First-principles data

Sc5Ni2Pt (I4/mcm) by r²SCAN → wavelength (dip in reflectance) 470 nm, reflectance (dip in reflectance) 46 %